Computed values

formula & space group & case & method & remark & result \\
\hline
Ti2IrNi3 & R-3m & - & DFT-PBEsol & - & average DOS within approximately ±0.2 eV of the Fermi level 1.248 states/eV per atom; G_VRH 103.7 GPa; E_Hill 269.5 GPa; elastic constant C11 369.0 GPa; elastic constant C12 148.7 GPa; elastic constant C13 156.4 GPa \\
Cu3 Ta1 & P63/mmc, hexagonal & - & PET-OMat-S (machine-learned potential) & - & enthalpy of formation 0.2 eV per atom \\
Ag1 Al2 Cu1 Se4 & I-42m, tetragonal & - & BEEF-vdW & - & K_0 55 GPa \\
Al2 Sc3 Zn1 & P4/mmm, tetragonal & - & optPBE-vdW & - & V/N 19 A^3/atom \\
Cu1 Ir4 Ta3 & Pmmm, orthorhombic & - & HISS & - & lowest zone-centre optic mode frequency (negative when imaginary) 75.70 cm^-1 \\
Ag8 Au2 In1 Sb1 & C2/m, monoclinic & at 2.5 GPa & DFT-PBEsol & without LO-TO splitting & highest Γ-point phonon frequency 172 cm^-1 \\
Cd6 S1 Se5 & C2/m, monoclinic & - & DFT-PBEsol & - & calculated band gap 0.0 eV \\
Al1 Br1 Cs2 F5 Na1 & I4mm, tetragonal & - & DFT-PBEsol & - & ε_∞ (isotropic average) 2.401; n_∞ (orientational average) 1.550; n_e − n_o -0.029 \\